Computed values

formula & space group & case & functional & work function [eV] \\
\hline
Hf3TiWC4 & Cm & (010) surface & r²SCAN & 3.79 \\
Hf$_{3}$GaSi$_{2}$ & Cmcm, orthorhombic & (010) surface plane & r²SCAN & 4.61 \\
CuAg$_{3}$Au$_{2}$ & C2/m, monoclinic & (11-2) surface plane & r²SCAN & 4.71 \\
ZrCoGe & Pnma & (210) surface & r²SCAN & 4.17 \\